First-principles data

1. Ba2SO5 in C2/m, No. 12: GGA-PBE (remark: doubtful) directional harmonic mean hole mass ⟨1/mh*⟩⁻¹ 3.279 m_0
2. Na3Ag2Cl5 in R-3m, No. 166: GGA-PBE (remark: doubtful) directional harmonic mean hole mass ⟨1/mh*⟩⁻¹ 1.830 m_0
3. scheelite-type PbWO4 in I41/a: r2SCAN meta-GGA directional harmonic mean hole mass ⟨1/mh*⟩⁻¹ 1.423 m_0
4. BaPbN2C2S2Cl2 in Pm, No. 6: rev-vdW-DF2 (remark: doubtful) directional harmonic mean hole mass ⟨1/mh*⟩⁻¹ 0.994 m_0